[HSE12s] (11-20)-oriented Hf2ZrSiC4 surface [P3m1], t_film = 5.2 Å: calculated band gap = 1.08 eV
[r2SCAN-L] BaCa3Co2Na2N2 [Fmmm]: calculated band gap = 0.00 eV
[mBEEF] (110)-oriented HfTiMoPd surface [P4mm], t_film = 6.8 Å: calculated band gap = 0.00 eV
[HSE06+D3(BJ)] TaNiTe2 [Pmna], two-dimensional crystal, 2-layer stack: calculated band gap = 0.00 eV
[HSE] Ti2WCu [P4/mmm], (110) surface, 4.5 Å film: calculated band gap = 0.00 eV
[r²SCAN] RhNi3, (100) film, about 8 Å thick ({0001} on the underlying hexagonal axes), with Pd for the outermost Ni: calculated band gap = 0.00 eV
[HSE12] (001)-oriented NbPtSi surface [Pnma], t_film = 3.7 Å: calculated band gap = 0.00 eV
[HISS] (10-10)-oriented Cu2Al surface [P-3m1], t_film = 7.1 Å: calculated band gap = 0.00 eV
[HISS+SOC] CdSbI [P21/m], sheet, 2 layers: calculated band gap = 1.02 eV
[GGA-PBEsol] Y8CoAgAu [Cm]: calculated band gap = 0.00 eV
[HSEsol] MgPdAuZn [F-43m], (110) surface, 13.3 Å film: calculated band gap = 0.00 eV
[r²SCAN] (100)-oriented Au3Ge2 surface [P-1], t_film = 14.7 Å: calculated band gap = 0.00 eV
[HISS] (100)-oriented WRh3 surface [Pmmn], t_film = 8.6 Å: calculated band gap = 0.00 eV
[HSE] (10-10)-oriented La2Cu6P3 surface [P-62m], t_film = 18.5 Å: calculated band gap = 0.00 eV
[LDA+SOC] (101)-oriented Pt5Al surface [P4/mmm], t_film = 10.8 Å: calculated band gap = 0.00 eV
[AM05] RhPtCu4 [P4/mmm]: calculated band gap = 0.00 eV
[BEEF-vdW] SrMg2InSn [I4mm], (100) surface, 4.7 Å film: calculated band gap = 0.00 eV
[HSEsol+SOC] (10-10)-oriented Na3Sr3Sb2Bi surface [P-62m], t_film = 7.1 Å: calculated band gap = 0.52 eV
[DFT-LDA] (001)-oriented ScSeS surface [C2/m], t_film = 15.1 Å: calculated band gap = 0.53 eV
[HSE] RuZn3, (100) thin film, thickness of about 7 Å, with substitution of the outermost Zn by Li: calculated band gap = 0.00 eV
[HSE12s] BeP2 (beryllium diphosphide) [P21/c]: calculated band gap = 1.73 eV
[PBE0@PBE] ordered Hf0.5Zr0.5O2 [Pc]: calculated band gap = 6.68 eV
[DFT-LDA] (100)-oriented Cs2PbBr4 surface [C2/m], t_film = 6.2 Å: calculated band gap = 2.89 eV
[GGA-PBEsol] CaSc4Pd5 [P4/mmm], (110) surface, 4.7 Å film: calculated band gap = 0.00 eV